First-principles data

gas-phase dissociation SnCl3(NHMe) → SnCl2(NHMe) + Cl by B2GP-PLYP-D3(BJ)//ωB97X-D3(BJ) (remark: not checked against measurements) -> ΔE_diss(0 K) 3.47 eV
otherwise clean GaP(001)-2×4 with mixed dimers, reaction H2(g) + CH3* → H* + CH4(g) (exchange with a surface group; the molecule's H atom bonds to the surface group's C atom, and the rest of the molecule stays on the surface) at a surface Ga atom, a neighbouring P bears H, 2.36 nm² cell by transition-state theory on r2SCAN+rVV10 (remark: not checked against measurements) -> lg(r/s⁻¹) per free surface site, gas → TS, 1 Torr, 400 °C -8.7, lg(r/s⁻¹) per free surface site, gas → TS, 1 Torr, 550 °C -6.4, lg(r/s⁻¹) per free surface site, gas → TS, 1 Torr, 700 °C -4.8
the gas-phase reaction WF5(NEtMe) → WF5 + NEtMe by ωB97M(2)//PBE0-D3(BJ) (remark: not checked against measurements) -> bond dissociation enthalpy (BDE) at 298 K 314.6 kJ/mol
gas-phase reaction TaF4(NiPr2) → TaF4(NHiPr) + propene by CCSD(T)//PBE0-D3(BJ) (remark: not checked against measurements) -> one-step activation enthalpy at 298 K 249.8 kJ/mol
monoclinic ZrO₂, V_O-N_O pair, charge 0, spin 1/2, on the O site with 4 Zr at a mean 2.21 Å and the O site with 3 Zr at a mean 2.09 Å, about C1 symmetry, nucleus: Zr with 5 O at 2.09 to 2.18 Å and 1 N at 2.12 Å, 4.14 Å from the atom with the most spin by r2SCAN on HSE06 geometries (remark: hardly checked against measurements for such a metal; much of the isotropic part may be the PAW potential's error; the isotropic part is numerically unsure by about 3 MHz; the orbital term is left out, and may be large; the isotropic part lacks core polarization; in a test radical the isotropic part was over 25% off the all-electron value) -> ⁹¹Zr isotropic hyperfine coupling constant -32.7 MHz
Si, Crᵢ-C_Si pair, ground-state structure at each charge state q by r2SCAN -> lowest eigenvalue of the elastic dipole tensor in charge state 0 (positive for lattice expansion) -12.5 eV, middle principal value of the elastic dipole tensor P_ij at q = 0 (positive = expands the crystal) -10.1 eV, largest principal value of the elastic dipole tensor in charge state 0 (positive for lattice expansion) 6.9 eV
Mo(NH₂)I₂* → Mo(NH)I₂* + H* on the Mo/N-terminated β-Mo₂N(001) surface by rev-vdW-DF2 (remark: this method puts whole depositions too far uphill; the program warned about an electronic state) -> ΔE_rxn (species adsorbed separately) 0.05 eV
low-density non-crystalline InGaZnO₄ (mass density 5.53 g/cm³), O atom (bonded to 3 Ga; to 4 Ga without the defect; 2.17 Å from the defect) at an O vacancy holding one H (charge +1; as H on metal; the missing O was bonded to 3 Ga and 1 Zn; nearest metals Ga at 2.1 Å, Zn at 2.2 Å, Ga at 2.4 Å, Ga at 2.5 Å and Ga at 3.1 Å) by r2SCAN (remark: not checked against measurements; a learned potential made the glass; the structure isn't a minimum in HSE06; without the cell's charged background, about 0.2 eV higher per unit of positive charge; with the core hole its sign may differ) -> initial-state contribution to the O 1s binding energy shift from the average over O atoms in the defect-free film 0.89 eV, initial-state chemical shift of the O 1s XPS binding energy from the same atom's defect-free value 0.49 eV
gaseous Ta(SH)2⁻, triplet, anion of: bis(sulfanyl)tantalum by ωB97M-V//ωB97X-D3(BJ) (remark: the singlet is spin-contaminated, so the true gap is probably about twice this; a ground state's spin is unsure) -> electronic energy difference (singlet minus triplet) 0.30 eV
4H-SiC (space group #186), Ca_Si defect, Si(k) site, total magnetization 1 μ_B (q = -1) and 0 μ_B (q = -2) by DD-r2SCAN (remark: such barriers missed their lab check, and real ones can be far lower) -> classical activation energy for electron capture at charge -1, from the CC diagram 0.89 eV, electron capture barrier from Marcus theory (initial charge state -1) 0.92 eV, Marcus barrier for hole capture in charge state -2 0.90 eV
elementary step Ru(CH₃NC(CH₂)NCH₃)(ads) → Ru(ads) + CH₃NC(CH₂)NCH₃(ads) on the Ru(101̄1) surface by rev-vdW-DF2 (remark: this method puts whole depositions too far uphill) -> ΔE_rxn (species adsorbed separately) -0.17 eV
gas-phase dissociative ionization e⁻ + InMe(SMe) → InMe + SMe⁺ + 2 e⁻ by PBE0-D3(BJ)//ωB97X-D3(BJ) (remark: not checked against measurements) -> thermochemical reaction threshold ΔE(0 K) 10.73 eV
SiCl₃* → SiCl₂* + Cl* on the Si/Ti-terminated C54-TiSi₂(131) surface (lattice parameters a < b < c) by rev-vdW-DF2 (remark: not checked against measurements) -> ΔE_rxn (species adsorbed separately) -1.16 eV
CF₂ adsorbed on aminated monoclinic HfO₂ (001) with surface densities of 3.8 bridging NH₂ and 3.8 bridging OH per nm², not dissociated, surface concentration 0.95E14 cm-2 by r2SCAN+rVV10 (remark: the surface is metastable, as it has a lower form; at best metastable, as a reacted form is lower in r2SCAN+rVV10; a bond of the surface opens) -> surface deformation energy 1.27 eV, deformation energy of the adsorbate 0.22 eV, interaction energy of adsorbate and substrate frozen in their adsorbed geometries -2.99 eV, non-local van der Waals contribution to the adsorption energy -0.16 eV, change in zero-point energy upon adsorption 0.11 eV, highest-frequency harmonic mode of the adsorbate 1112 cm^-1
surface reaction CCCC_ads → CCC_ads + C_ads over Mo(110) by RPBE//rev-vdW-DF2 -> E_TS − E_IS, with the adsorbed reactant as initial state 1.40 eV
cubic rocksalt (B1) AlN with magnesium and vanadium substituting 16.7% and 8.33% of the cations, respectively, zero pressure, one Al₃₆Mg₈V₄N₄₈ SQS by r2SCAN+rVV10 -> ECN of Al 5.8, average bond length of Al 2.026 Å, ECN of V 4.7, average bond length of V 1.926 Å, ECN of Mg 5.9, average bond length of Mg 2.118 Å
decomposition of chemisorbed or physisorbed NH₃ to surface-bound NH₂ and H on Co/Si-terminated CoSi(100) by rev-vdW-DF2 (remark: not checked against measurements) -> ΔE_rxn (species adsorbed separately) 0.07 eV
chlorine-terminated germanium (111) with one chlorine atom on each outermost germanium atom, surface Ge atom (bonded to 4 Ge; 2.9 Å below the surface's top heavy atom; one of 9 alike) by r2SCAN ΔSCF on r2SCAN+rVV10 geometries (remark: a 3p hole stands in for the 3d one) -> Ge 3d5/2 BE (vs. E_vac, one-point calibration to experiment) 35.36 eV, Ge 3d5/2 binding energy shift relative to the substrate peak -0.09 eV, initial-state part of BE(Ge 3d5/2) − BE(substrate Ge 3d5/2) -0.13 eV, final-state component of the Ge 3d5/2 CLS (referenced to the substrate line) 0.04 eV
Ge-for-Se substitution in a freestanding 1T-phase PtSe₂ monolayer by rev-vdW-DF2 (remark: an unsure charge correction; such values missed their lab check) -> (−/2−) CTL above the VBM 2.00 eV, (−/2−) CTL below the CBM -0.69 eV, (-1/-2) transition level referenced to vacuum -3.87 eV
solution-phase reaction CH₃C(O)OOH + SiH(OH)₂(SiH₃) → CH₃COOH + SiH(OH)₂(OSiH₃) (solvent: water), un-ionized molecules at 1 M in pure water, without explicit solvation by LC-ωPBE-D3(BJ)/SMD//B3LYP-D4 (remark: checked against only a few measurements) -> Gibbs free energy change for the reaction at 25 °C -541.3 kJ/mol
an isolated pair of neutral Mg and Pd atoms, lowest electronic state found, classical scattering by the repulsive part of the potential, by centre-of-mass energy by scalar-relativistic Hartree-Fock (remark: not checked against measurements) -> momentum-transfer cross section at 100 eV 3.58 Å², momentum-transfer cross section at 300 eV 2.13 Å², momentum-transfer cross section at 1000 eV 1.06 Å², momentum-transfer cross section at 3000 eV 0.503 Å²
gas-phase dissociative ionization e⁻ + AsCl2(NEtMe) → AsCl(NEtMe)⁺ + Cl + 2 e⁻ by B2GP-PLYP-D3(BJ)//ωB97X-D3(BJ) (remark: not checked against measurements) -> thermochemical reaction threshold ΔE(0 K) 9.92 eV
the reaction NH3* + I* → NH2* + HI* on Al-terminated γ-TiAl(110) by harmonic transition-state theory on r2SCAN+rVV10//rev-vdW-DF2 (remark: the same calculation in rev-vdW-DF2 missed its lab check on barriers; a lower minimum lies just before the saddle; only an estimate, as no saddle converged; the slab's lower magnetic state isn't used) -> log10 of the forward reaction rate per site in s⁻¹ at unit coverages and 200 °C -4.8, log10 of the forward reaction rate per site in s⁻¹ at unit coverages and 300 °C -1.6, log10 of the forward reaction rate per site in s⁻¹ at unit coverages and 400 °C 0.7
*CHC + *O → *C2 + *OH on Ir(111) by optB88-vdW//rev-vdW-DF2 (remark: not checked against measurements) -> ΔE_rxn (species adsorbed separately) 1.00 eV
adlayer of WCp on Si-terminated tetragonal WSi2(112), 1.24 nm² surface supercell by rev-vdW-DF2 -> eΦ at an adsorbate coverage of 3.2 per nm² 3.56 eV, mean atoms-in-molecules (Bader) net charge per adsorbate at 3.2 per square nanometre 0.09 e, eΦ at an adsorbate coverage of 4.0 per nm² 3.78 eV, mean atoms-in-molecules (Bader) net charge per adsorbate at 4.0 per square nanometre 0.07 e
the reaction Ni(Cp)* → Ni(cyclo[CCHCHCHCH])* + H* on Ni-terminated δ-Ni2Si(100) (axes b < a < c) by harmonic transition-state theory on rev-vdW-DF2 (remark: this method missed its lab check on barriers) -> lg(k_fwd/s⁻¹) at 200 °C 6.1, lg(k_fwd/s⁻¹) at 300 °C 7.2, lg(k_fwd/s⁻¹) at 400 °C 8.1, lg(k_rev/s⁻¹) at 300 °C, site-normalised, unit coverages 11.1
gas-phase reaction Ru(C2H5)Cp(CO)2 → RuHCp(CO)2 + C2H4 by CCSD(T)//PBE0-D3(BJ) (remark: the same calculation in ωB97M-V missed its lab check on main-group barriers; a bond opens before this saddle, over an unknown barrier) -> ΔH‡(298 K), single step 197.9 kJ/mol
amorphous SiO₂ with 4.1 OH/nm², reaction O-H* + Mo(PhEt)2 → O-Mo(PhEt)(PhEt·H)* (Mo(PhEt)2 = bis(ethylbenzene)molybdenum) at a full inhibitor layer of trimethoxy(propyl)silane (bound by Si(nPr)(OMe)3 + H* → SiC5H13O2* + CH4O; 2.8 per nm²), less one molecule per cell,, 10 Pa gas pressure, 1.45 nm² cell by transition-state theory on HSE06-D3(BJ)//r2SCAN+rVV10 (remark: not checked against measurements; an unconfirmed saddle; one patch of a glass that a learned potential made; the slab has a lower form; with estimated vibrations) -> Arrhenius activation energy of the reaction from the adsorbed state at 250 °C 1.86 eV, common logarithm of the forward reaction rate coefficient (per second, from the adsorbed state) at 250 °C -5.2, log10(forward TOF / s⁻¹) at 250 °C, without the back reaction -11.7
N2H4 adsorbed on Pt(111) by r2SCAN+rVV10//rev-vdW-DF2 (remark: the same calculation in rev-vdW-DF2 missed its lab check) -> adsorption energy E_ads (negative = bound) -1.74 eV, formation energy referenced to gas-phase NH₃ and H₂ 0.30 eV
Ta2C (space group P-3m1), Si migration by the vacancy mechanism, on Ta's site, paired with a vacancy of Ta by r2SCAN -> transition-state silicon magnetic moment 0.0 Bohr magnetons, transition-state relaxation volume -6.7 Å^3, minimum Si-C distance at the transition state 2.01 Å
ZnO(0001) (wurtzite, hydroxylated, 5.6 bridging OH/nm²), surface O atom (bonded to H and Zn, and to Hf of the adsorbate; donating an H bond to O; 0.6 Å above the adsorbate-free surface's top heavy atom) beside the adsorbed product of the step O-H* + HfCl4 → O-HfCl3* + HCl, adsorbed at an areal density of 0.92/nm² by r2SCAN+rVV10 (remark: the slab has an unscreened polarization field; the product may have lower forms) -> bond distance R(O–H) 1.07 Å, bond distance R(O–Zn) 1.97 Å, surface–adsorbate O–Hf bond length 1.99 Å, H···O distance of the donated hydrogen bond 1.41 Å
amorphous Ga2O3, Ga atom (bonded to 5 O; 3.44 Å from the defect) at interstitial H (charge +1; as a hydroxyl; nearest metals Ga at 2.5 Å, Ga at 2.6 Å, Ga at 2.6 Å, Ga at 3.2 Å and Ga at 3.3 Å) by r2SCAN (remark: such values missed their lab check; a learned potential made the glass) -> ⁷¹Ga quadrupole coupling constant (C_Q) -20.6 MHz, quadrupolar asymmetry 0.75